Computed values

- TiV2N [P4/nmm]: HISS volume 11.3 Å³/atom